DFT results

[r²SCAN+rVV10] unpassivated, adsorbate-free Si(001) surface, 2×1, reaction GaCl3(g) → GaCl2* + Cl* (dissociative adsorption; the two halves go to the two atoms of one dimer) at whichever two nearby dimer atoms give the lowest path (bare Si and bare Si), periodic surface cell, 2.36 nm²: formed Ga-Si bond length in the final state (FS) = 2.37 angstrom, formed Cl-Si bond length in the final state (FS) = 2.11 angstrom